Calculated properties

gas-phase dissociation BMe2(NH3) → BMe2 + NH3 by PBE0-D3(BJ)//ωB97X-D3(BJ) (remark: not checked against measurements) → 0 K bond dissociation energy 0.90 eV
gas-phase dissociation AlMe2(OiPr) → AlMe2 + OiPr by CCSD(T)//ωB97X-D3(BJ) (remark: not checked against measurements) → 0 K bond dissociation energy 5.18 eV
gas-phase dissociation GaMeF → GaF + CH3 by CCSD(T)//ωB97X-D3(BJ) (remark: not checked against measurements) → 0 K bond dissociation energy 0.68 eV
cleavage of the Si(GeH₃)F₂–F bond in gas-phase Si(GeH₃)F₃ by r2SCAN-D4//ωB97X-D3(BJ) (remark: not checked against measurements) → 0 K bond dissociation energy 6.66 eV
dissociation of gaseous Ga(AsH₃) into Ga and AsH₃ by PBE0-D3(BJ)//ωB97X-D3(BJ) (remark: not checked against measurements) → 0 K bond dissociation energy 0.25 eV
the gas-phase dissociation BBr3 → BBr2 + Br by r2SCAN-D4//ωB97X-D3(BJ) (remark: not checked against measurements) → 0 K bond dissociation energy 4.12 eV
cleavage of the GeH₃–Br bond in gas-phase GeH₃Br by CCSD(T)//ωB97X-D3(BJ) (remark: not checked against measurements) → 0 K bond dissociation energy 3.47 eV
gas-phase dissociation SiMe3(NiPr2) → SiMe2(NiPr2) + CH3 by r2SCAN-D4//ωB97X-D3(BJ) (remark: not checked against measurements) → 0 K bond dissociation energy 3.51 eV